Computed values

Cr3TaCN3 in P3m1, no. 156, +1.6% uniaxial strain along [0001] by PET-MAD-S 1.6 (machine-learned potential) => strain energy 4.297 meV atom⁻¹, longitudinal stress in uniaxial tension (+) or compression (−) 9.468 GPa
Cd2ZnTe3 (cadmium zinc telluride) in P3m1, no. 156, -2.4% biaxial strain in the (0001) plane by HSE06@PBE => calculated minimum direct band gap 1.269 eV
ordered In0.5Ga0.5N in P-4m2, no. 115 by PBE => mass density 6.397 g/cm3, avg. NN distance rNN 2.039 Å, unit-cell parameter a 3.377 Å, unit cell dimension c 4.838 Å, mean N-site bond distance (CN = 4) 2.080 Å
CaMgNb2P4 (calcium magnesium niobium phosphide) in P4/mmm, no. 123 by PBE => lowest optical phonon frequency at Γ (imaginary shown as negative) 54.25 cm⁻¹
ordered Sn0.125Ge0.125Si0.75 in P-42m, no. 111, +0.75% uniaxial strain along [110] by PW91 => calculated minimum direct band gap 0.151 eV
ordered NbS0.5Se1.5 in P3m1, no. 156 by GFN1-xTB (tight binding) (remark: without LO-TO splitting) => highest Γ-point phonon frequency 319 cm⁻¹
AgCu4CoSn2 in R3m by PET-OMat-S (machine-learned potential) => volume 15 Å³ per atom
diamond cubic Si in Fd-3m by PBEsol => unit-cell parameter a 5.436 Å, mass density 2.323 g/cm3, avg. NN distance rNN 2.354 Å; vs expt.: a = 5.43 Å (298 K), density = 2300 kg/m³, or 2.3 g/cm³ (cubic)